formula, case, theory, remark, segregation energy relative to a substitutional site in bulk NiSi (negative = favorable segregation) [eV]
Si substituting for Ni at the (111) twin boundary in MnP-type NiSi, "substituting for Ni 0.7 Å from the boundary plane, one antisite atom per 1.14 nm²", DFT (r2SCAN), not checked against measurements, -1.32